Simulation summary

At the PET-OMat-S (machine-learned potential) level, CuNi₂Co₃ [P3m1] shows a G_VRH of 82.29 GPa, a polycrystalline Young's modulus (Hill) of 214.1 GPa, a c11 of 307.1 GPa, a c12 of 135.4 GPa, a c13 of 98.10 GPa and a c33 of 334.7 GPa.
According to r²SCAN+D3(BJ), AlGaTe₂ [P6̄m2] has a c13 of 8.06 GPa, a c33 of 26.43 GPa, a c44 of 8.09 GPa and a polycrystalline Poisson's ratio ν (Hill average) of 0.239.
According to PBEsol, GdCuSi [P63/mmc] (-1.5% biaxial strain in the (10-10) plane) has a V/N of 18.0 A^3/atom.
At the vdW-DF2 level, ZnCd₆Te₇ [R3m] shows a calculated energy gap of 0.39 eV.
According to MGGAC, NiLaO₂ [R3̄m] (cell parameters taken from GdNiO₂) has a magnetic moment of 0.25 Bohr magnetons per atom.
At the PBEsol level, MgCu₂Cl₄ [Aem2] (pressure: 0.5 GPa) shows a maximum first-shell bond length around magnesium of 2.367 angstrom and a volumetric change of -2.184 %.
According to PBEsol, Sn₂In₂Ag₃ [I4mm] (-1% biaxial strain parallel to (001)) has a V/N of 21.4 A^3/atom.
According to PBEsol, PoSe₃ [Im3̄m] (+1.5% biaxial strain parallel to (001)) has a V/N of 25.7 A^3/atom.
According to PET-OMat-S (machine-learned potential), Ni₅PdPt₄ [P4/mmm] (remark: without LO-TO splitting) has a highest phonon wavenumber at q = 0 (without LO–TO splitting) of 236 1/cm.
At the HSE06 level, CoMn₅Si₆ [Immm] (remark: not the ground state) shows a DOS near EF (about ±0.4 eV) of 0.217 states/eV per atom, a near-EF spin polarization of 2.81 % and a maximum atom-resolved spin moment of 2.821 Bohr magnetons.
According to optB88-vdW, Ni3Sn [Fm-3m] has a DOS near EF (about ±0.2 eV) of 0.688 states/eV per atom and an average electron speed at the Fermi level of 4.743 10⁵ m/s.
According to HSE12, InZnY₂ [Amm2] has a calculated energy gap of 0.00 eV.